Calculated properties

Task: estimate the PBE+D3(BJ) result for Ga4Te2SeS [P3m1].
Answer: computed largest gap near EF 0.271 eV and computed ε(lowest unoccupied) − ε(highest occupied) 0.271 eV

Q: What does PBE+D3(BJ) give for a zinc-on-aluminum substitution (Zn_Al) in lanthanum aluminum oxide (LaAlO3) [Imma] (substituted fraction x = 1/8)?
A: The computed largest gap near EF is 3.770 eV and the computed ε(lowest unoccupied) − ε(highest occupied) is 0.000 eV.
As measured, undoped LaAlO3 (perovskite, R-3c) has a band gap of 5.6 eV.